Calculated properties

crystal & space group & system & theory & remark & isotropic hf interaction constant a of ⁶⁹Ga [MHz] & dipolar hyperfine coupling T(⁶⁹Ga) (A∥ = A$_{iso}$ + 2T) [MHz] \\
\hline
wurtzite GaN & P63mc & Ca on Ga's site next to Sc on Ga's site, charge +1, spin 1, about Cs symmetry, nucleus: Ga with 4 N at 1.93 to 1.95 Å, 4.66 Å from the atom with the most spin, mean of 2 alike & r²SCAN on HSE06 geometries & the isotropic part lacks core polarization; in a test radical the isotropic part was over 25% off the all-electron value & -9.00 & 1.38 \\